r2SCAN gives L10 MnNi a theoretical band gap E_g of 0.00 eV. Experimentally, MnNi (L1_0, P4/mmm) has a band gap of 0 eV (a metal, no gap). HSE06 gives Zr2MnZn (space group P4/mmm) (under an applied pressure of 5 GPa) a theoretical band gap E_g of 0.00 eV.